First-principles data

CrGaS2I2 in Pmm2; rev-vdW-DF2; maximum atom-resolved spin moment 2.830 Bohr magnetons